Simulation summary

Task: estimate the r²SCAN+rVV10 result for Im-3m W(110) on Pbam Ru5Si3(010), fit 2.
Answer: work of separation per unit area 5.05 J/m^2, shortest interatomic distance across the interface 2.39 angstrom and work function difference (W minus Ru₅Si₃) 0.320 eV